Calculated properties

Formula, System, Theory, Remark, Maximum potential energy along the trajectory relative to the perfect crystal [eV]
Sb2Te3, "Sb primary knock-on atom (PKA), tetradymite-type (R-3m), 6-fold Te coordination of the PKA, 140 atoms, 0 K, r2SCAN+rVV10 lattice constants, PKA direction [-0.38 -0.62 1 0.15] in four-index hexagonal notation, 31° from the nearest PKA→neighbour bond vector, passing 1.5 Å from the Te atom 2.6 Å along its path, one run with E_PKA = 7.57 eV", HSE06 on r2SCAN geometries, not checked against measurements, 5.25